compound; case; functional; remark; E(+2/+1) − E_V in terms of the 4H-SiC valence band edge [eV]
a Si dangling bond (backed by three C) with added NH2 near the interface of nitrided SiO2 on the polar faces of 4H-SiC; 0.7 Å into the 4H-SiC from interface 1, the Si face, (0001), of 4H-SiC against nitrided SiO2; TASK; "one site in one model; a metastable level in HSE06; a lower structure may be missing; the passivant also bonds to other atoms; its rebonding leaves an atom further out short of a bond; its depth differs with its charge; the same calculation in HSE06 missed its lab check"; 1.35